First-principles data

formula & case & method & effective coordination number of Cl & mean bond length of Cl [Å] \\
\hline
tetragonal P42/nmc ZrO2 with Sc substituting 3.12% of the cation sites and Cl substituting 1.56% of the anion sites & zero stress, one Zr31ScO63Cl special quasirandom structure (SQS) & r2SCAN+rVV10 & 3.7 & 2.528 \\